Crystal	Symmetry	Method	Electron effective mass [m_0]
BaCaFSb	#129	BEEF-vdW	0.82